Calculated properties

- antifluorite Mg2Ge [Fm-3m]: r2SCAN theoretical width of the largest electronic gap close to EF 0.415 eV, theoretical E_gap (HOMO-LUMO) 0.415 eV; vs observed: band gap 0.55 eV (polycrystal, thermal gap, extrapolated to 0 K)
- Al5GaN6 [No. 157], Cd on the Al site (site 2 of 2), dopant: Cd, 20%: HSE06 theoretical width of the largest electronic gap close to EF 3.016 eV, theoretical E_gap (HOMO-LUMO) 0.000 eV, highest spin magnetic moment among all atomic sites 0.276 Bohr magnetons
- m-zirconium oxide: PBEsol theoretical width of the largest electronic gap close to EF 3.464 eV, theoretical E_gap (HOMO-LUMO) 3.464 eV; vs observed: band gap 5.83 eV (monoclinic, direct)
- calcite-type gallium borate, Si on the Ga site, 1 of 8 replaced: LDA theoretical width of the largest electronic gap close to EF 3.982 eV, theoretical E_gap (HOMO-LUMO) 0.000 eV
- CdBiS2Br [No. 12]: HSE03 theoretical width of the largest electronic gap close to EF 2.426 eV, theoretical E_gap (HOMO-LUMO) 2.426 eV
- Ag4Br3Cl [Pm-3m], Zn substituting for Ag (next to 6 Br), 1 in 16: GFN1-xTB (tight binding) theoretical width of the largest electronic gap close to EF 1.317 eV, theoretical E_gap (HOMO-LUMO) 0.000 eV
- Cs2PtC2 [P-3m1], Ir substituting for Pt, 1 in 6: r2SCAN (remark: doubtful) theoretical width of the largest electronic gap close to EF 0.705 eV
- GeSiO4 [P21/c]: PBEsol+D3(BJ) theoretical width of the largest electronic gap close to EF 2.974 eV, theoretical E_gap (HOMO-LUMO) 2.974 eV